Simulation summary

DFT (PBEsol) run on ordered Hf₀.₅Ti₀.₅O₂ (#59) finished: CBM effective mass = 0.92 m0
DFT (PBEsol) run on LaYAl₂O₆ (#123) finished: CBM effective mass = 0.49 m0